Calculated properties

monoclinic Hf4Ta4GeSi8As3SeS3 (Cm) was studied in r2SCAN, where its elongation of the equilibrium crystal habit equals 1.09, its Wulff shape flatness equals 5.68, its Wulff area fraction of the main facet family equals 73 %, its weighted surface energy of the Wulff shape equals 0.60 J/m², its E_f of a 5 nm nanoparticle equals -0.703 eV atom⁻¹ and its Wadell sphericity of the Wulff polyhedron equals 0.57. Within r2SCAN, Ni2TiIn (Fm-3m) is found to have a density ρ of 8.33 g/cm3, a formation energy with respect to competing phases of 24 meV atom⁻¹, an atomisation energy per atom of 4.45 eV atom⁻¹ and an electronic density of states at the Fermi level N(EF) of 0.87 per eV per atom.